ordered Ba0.25Sr0.75O in Cmmm, H in an interstitial position (H_i) by r2SCAN with HSE06 band edges -> trap level Et − Ev (+1/−1) 3.08 eV, trap depth Ec − Et (+1/−1) 1.09 eV
monoclinic Y2O3, Ca-on-Y substitution (CaY), Wyckoff site 4i, x = 0.19, y = 0, z = 0.14 by r2SCAN with HSE06 band edges -> trap level Et − Ev (0/−1) 0.84 eV, trap depth Ec − Et (0/−1) 4.77 eV
Zn3BeO4 in Pmn2_1, Be self-interstitial (Be_i) by HSE06 hybrid DFT (remark: further charges may be stable) -> trap level Et − Ev (+2/+1) 3.26 eV, trap depth Ec − Et (+2/+1) 0.22 eV, trap level Et − Ev (+1/0) 3.43 eV, trap depth Ec − Et (+1/0) 0.06 eV
BaYAgTe3 in Cmcm, Mg on Y's site by r2SCAN+rVV10 with HSE06 band edges -> trap level Et − Ev (0/−1) 0.02 eV, trap depth Ec − Et (0/−1) 1.34 eV
ordered Cd0.25Zn0.75O in Pmn2_1, O vacancy (VO), position 2a, x/a = 0, y/b = 0.8, z/c = 0.13 by HSE06 hybrid DFT (remark: further charges may be stable) -> trap level Et − Ev (+2/0) 1.40 eV, trap depth Ec − Et (+2/0) 0.58 eV
NaCdAs in Pnma, Cd on the Na site (CdNa) by HSE06 hybrid DFT -> trap level Et − Ev (+1/0) 0.23 eV, trap depth Ec − Et (+1/0) 0.00 eV
Ba3In2P4 in C2/c, Sn-on-In substitution (SnIn) by DD-RSH-CAM (remark: further charges may be stable) -> trap level Et − Ev (+1/−1) 1.52 eV, trap depth Ec − Et (+1/−1) 0.40 eV, trap level Et − Ev (−1/−2) 1.66 eV, trap depth Ec − Et (−1/−2) 0.26 eV
ZnBr2 in I4_1/acd, In-on-Zn substitution (InZn) by r2SCAN+rVV10 with HSE06 band edges -> trap level Et − Ev (+1/0) 2.80 eV, trap depth Ec − Et (+1/0) 1.71 eV, trap level Et − Ev (0/−1) 3.16 eV, trap depth Ec − Et (0/−1) 1.36 eV